{"compound": "aqueous conversion of [Cu(C7H5O2)(H2O)2] (T-shaped, singlet, ligand bound by 1 carboxyl O) to [Cu(C7H5O2)(H2O)3] (seesaw, singlet, ligand bound by 1 carboxyl O)", "system": "balanced by liquid water; ligand, in any protonation state: benzoate", "method": "PBE0-D3(BJ)/SMD//B3LYP-D4 with no outer waters", "remark": "not checked against measurements", "standard Gibbs energy change at 25 °C [kJ/mol]": 8.5}
{"compound": "LaNi₂B₂C", "space_group": "I4/mmm", "system": "after r2SCAN structural relaxation", "method": "LAK + Boltzmann transport with a constant mean free path", "remark": "the same calculation in r2SCAN missed its lab check", "apparent carrier density from the size of the mean Hall coefficient at 295 K [×10²² cm⁻³]": 8.10, "Hall mobility at 295 K per nm of mean free path [cm²/(V s)]": 0.616}